Simulation summary

Formula  Symmetry  System  Theory  Result  experimental value
Sc2NiSi4  Ibam  -  DFT-PBEsol  mean atomic volume 16.3 Å3/atom  -
monoclinic Ba2 O2 Se2 Sn1  P21/m  -  DFT (r2SCAN)  threshold energy for strong absorption (10 per micrometer) 2.992 eV; reflectivity R(λ = 589 nm) 18.26 %; RI at 589 nm 2.493; 589 nm extinction coefficient 0.004; RI at 193 nm 1.992; 193 nm extinction coefficient 1.512  -
orthorhombic Br1 H3 Pb1  Cmc21  at 5 GPa  HSE06+D3  theoretical min. direct gap 3.951 eV; hole effective mass m_h* harmonically averaged over directions 0.724 m0  -
triclinic C18H22Al2O4Se2  P-1  at 2 GPa  DFT (LDA)  theoretical min. direct gap 3.405 eV  -
hexagonal ordered InSe0.5S0.5  P-6m2  -  rev-vdW-DF2  mean atomic volume 28.4 Å3/atom  -
D022 VPt3  I4/mmm  -3% uniaxial strain along [001]  DFT-PBEsol  density of states within about 0.2 eV of the Fermi energy 0.948 states/eV per atom; mean carrier speed at the Fermi energy 2.879 10⁵ m/s; spin polarisation of the electronic states near the Fermi level 15.37 %; highest spin magnetic moment among all atomic sites 0.232 μ_B; strain-induced change in total energy 8.851 meV atom⁻¹; σ_uniaxial (tensile > 0) -6.647 GPa  unstrained VPt3 (phase not stated): ordered moment = 1 μB (for V, 1.7 K, atomically ordered)
Zn3HgSe4  Pmm2  Pm order  DFT-PBEsol  mean atomic volume 23.9 Å3/atom  -
trigonal Co1 Cu1 In2 Ni2  P3m1  -  DFT (r2SCAN)  density of states within about 0.2 eV of the Fermi energy 0.440 states/eV per atom; spin polarisation of the electronic states near the Fermi level -9.26 %; highest spin magnetic moment among all atomic sites 1.535 μ_B  -
hexagonal Cs1 Ge1 Sb1  P63mc  on the lattice of CsSnSb  DFT-PBEsol  c44 10.81 GPa; ν (Hill average) 0.183; longitudinal wave velocity of the polycrystalline aggregate 2.516 km s⁻¹; v_t (polycrystal) 1.567 km s⁻¹; elastic-constant Debye temperature T_D 150.1 K  -
hexagonal Ge1 Ru2  P63/mmc  -  PET-OMat-S (machine-learned potential)  c11 188.2 GPa; c12 318.1 GPa; c13 158.2 GPa; c33 311.8 GPa; c44 20.51 GPa  -
rhombohedral Ge3 Nb5 Ti1  R3  -  DFT-PBEsol  E_form -0.06 eV/atom  -
cubic As1 Li3 O4  P-43n  -  PBE0-1/3  threshold energy for strong absorption (10 per micrometer) 8.396 eV; reflectivity R(λ = 589 nm) 5.334 %; RI at 589 nm 1.601; 589 nm extinction coefficient 0.000; RI at 193 nm 1.742; 193 nm extinction coefficient 0.000  -